Simulation summary

[r2SCAN+rVV10] amorphous Hf2Si2O5N2, reaction Si-O + NH3 → Si-NH2 + H-O of one molecule with one Si-O bond, at one 1.59 Å bond picked as typical, with the attacked Si bonded to 4 O, and the leaving O to 1 Si and 1 Hf at an angle of 129° to the bond (remark: this method missed its lab check on reaction energies; a learned potential made the glass; other bonds change too; the search is unsure in glasses with a metal): reaction free energy ΔG (T = 25 °C, p = 1 bar for each gas) = 1.28 eV, reaction free energy ΔG (T = 400 °C, p = 1 bar for each gas) = 1.96 eV, reaction free energy ΔG (T = 900 °C, p = 1 bar for each gas) = 2.82 eV
[r2SCAN+rVV10] hydrogenated a-SiC containing 42 atom % H (Si40C44H60 supercell), reaction Si-Si + CH3OH → Si-OCH3 + H-Si of one molecule with one Si-Si bond, reacting bond 2.39 Å long, chosen for a low transition-state energy, attacked atom Si bonded to 2 C and 2 Si, leaving atom Si bonded to 1 H, 2 C and 1 Si, angles 98°, 116° and 116° to the bond (remark: this method missed its lab check on reaction energies; the glass is a bond-switching model): reaction free energy ΔG (T = 25 °C, p = 1 bar for each gas) = 0.23 eV, reaction free energy ΔG (T = 400 °C, p = 1 bar for each gas) = 0.97 eV, reaction free energy ΔG (T = 900 °C, p = 1 bar for each gas) = 1.91 eV
[r2SCAN+rVV10] Si30C10O55H30 supercell representing OSG (SiCOH) with 1 terminal methyl per 3 Si, reaction Si-O + CH3OH → Si-OCH3 + H-O of one molecule with one Si-O bond, one typical bond, r = 1.6 Å, θ(Si–O–Si) = 147°, nearest neighbors of attacked Si: 4 O, of leaving O: 2 Si (remark: this method missed its lab check on reaction energies; the glass is a bond-switching model): reaction free energy ΔG (T = 25 °C, p = 1 bar for each gas) = 0.79 eV, reaction free energy ΔG (T = 400 °C, p = 1 bar for each gas) = 1.47 eV, reaction free energy ΔG (T = 900 °C, p = 1 bar for each gas) = 2.32 eV
[r2SCAN+rVV10] Na2Si2O5 with an amorphous structure, reaction Na-O + NH3 → Na-NH2 + H-O of one molecule with one Na-O bond, for one 2.27 Å bond chosen for a low-energy transition state, attacked Na bonded to 4 O, leaving O bonded to 1 Si and 3 Na at 88°, 120° and 139° to that bond (remark: this method missed its lab check on reaction energies; a learned potential made the glass; other bonds change too; the search is unsure in glasses with a metal; includes a lasting rearrangement of the glass): reaction free energy ΔG (T = 25 °C, p = 1 bar for each gas) = 0.66 eV, reaction free energy ΔG (T = 400 °C, p = 1 bar for each gas) = 1.26 eV, reaction free energy ΔG (T = 900 °C, p = 1 bar for each gas) = 2.01 eV
[r2SCAN+rVV10] amorphous InGaZnO4, reaction In-O + H2 → In-H + H-O of one molecule with one In-O bond, at one 2.19 Å bond picked as typical, with the attacked In bonded to 6 O, and the leaving O to 4 In at angles of 108°, 112° and 139° to the bond (remark: this method missed its lab check on reaction energies; a learned potential made the glass; other bonds change too; the search is unsure in glasses with a metal; reducing the cations instead may be far more favourable): reaction free energy ΔG (T = 25 °C, p = 1 bar for each gas) = 1.83 eV, reaction free energy ΔG (T = 400 °C, p = 1 bar for each gas) = 2.33 eV, reaction free energy ΔG (T = 900 °C, p = 1 bar for each gas) = 3.01 eV
[r2SCAN+rVV10] amorphous ZnSnO3, reaction Sn-O + H2O → Sn-OH + H-O of one molecule with one Sn-O bond, at one 2.02 Å bond picked for a low transition state, with the attacked Sn bonded to 5 O, and the leaving O to 1 Zn and 2 Sn at angles of 117° and 141° to the bond (remark: this method missed its lab check on reaction energies; a learned potential made the glass; other bonds change too; the search is unsure in glasses with a metal; the energy may include a settling of the glass): reaction free energy ΔG (T = 25 °C, p = 1 bar for each gas) = 0.52 eV, reaction free energy ΔG (T = 400 °C, p = 1 bar for each gas) = 1.17 eV, reaction free energy ΔG (T = 900 °C, p = 1 bar for each gas) = 2.02 eV
[r2SCAN+rVV10] MgAl2O4 with an amorphous structure, reaction Mg-O + HF → Mg-F + H-O of one molecule with one Mg-O bond, for cleavage of one typical Mg–O bond of length 2.32 Å, Mg center bound to 6 O, departing O bound to 2 Al and 2 Mg, angles at O of 84°, 91° and 134° to the bond (remark: this method missed its lab check on reaction energies; a learned potential made the glass; other bonds change too; the search is unsure in glasses with a metal; the molecule falls apart with no barrier): reaction free energy ΔG (T = 25 °C, p = 1 bar for each gas) = -0.24 eV, reaction free energy ΔG (T = 400 °C, p = 1 bar for each gas) = 0.35 eV, reaction free energy ΔG (T = 900 °C, p = 1 bar for each gas) = 1.12 eV
[r2SCAN+rVV10] amorphous Al2SiO5, reaction Al-O + HBr → Al-Br + H-O of one molecule with one Al-O bond, at one 1.75 Å bond picked as typical, with the attacked Al bonded to 4 O, and the leaving O to 3 Al at angles of 93° and 146° to the bond (remark: this method missed its lab check on reaction energies; a learned potential made the glass; other bonds change too; the search is unsure in glasses with a metal; the molecule splits at another bond first): reaction free energy ΔG (T = 25 °C, p = 1 bar for each gas) = 1.74 eV, reaction free energy ΔG (T = 400 °C, p = 1 bar for each gas) = 2.37 eV, reaction free energy ΔG (T = 900 °C, p = 1 bar for each gas) = 3.18 eV